GeSb2Se2Te2, point defect Va_Ge^× in a sheet, 28-atom cell / HSE06@PBE (remark: doubtful) / EA: 4.92 eV
(11-20)-oriented alpha-germanium telluride surface, 4.2 Å film / PW91 / EA: 4.06 eV [observed: GeTe (R3m): electron affinity = 4.2 eV (2e+20 carriers per cm³, from Al-Al2O3-GeTe junction, tunnelling)]